Simulation summary

| compound | symmetry | functional | result |
|---|---|---|---|
| Au5As3 | #38 | r²SCAN | Fermi-level DOS including spin-orbit effects 0.29 per eV per atom |
| La2Pt3AuSb4 | P-4m2 | r²SCAN | Fermi-level DOS including spin-orbit effects 0.28 per eV per atom |
| Hf2Cr3Si4 | P21/c | r²SCAN | Fermi-level DOS including spin-orbit effects 0.31 per eV per atom; spin-orbit-corrected cohesive energy E_coh 5.09 eV per atom |
| Pu3CSb | #221 | r²SCAN | Fermi-level DOS including spin-orbit effects 1.07 per eV per atom |
| Ti4NiAu | P4/mmm | r²SCAN | Fermi-level DOS including spin-orbit effects 0.62 per eV per atom |
| SnAg3Y3Se8 | #166 | r²SCAN+rVV10 | Fermi-level DOS including spin-orbit effects 0.05 per eV per atom |
| IrFe4Ti | #216 | r²SCAN | Fermi-level DOS including spin-orbit effects 0.82 per eV per atom; spin-orbit-corrected cohesive energy E_coh 5.11 eV per atom |
| Al5PtIrSr | #44 | r²SCAN | Fermi-level DOS including spin-orbit effects 0.39 per eV per atom |